DFT results

Compound  Symmetry  Functional  Remark  Magnetic moment [μB per atom]
Mn2Ni2GeSb  P-4m2  DFT-r2SCAN  -  1.2
SrMn(PO4)2  P-3, No. 147  r2SCAN+U  the magnetic order is undecided  0.2